* MnZn₄Se₅ (R3m): PET-OMat-S (machine-learned potential) formation energy -0.65 eV per atom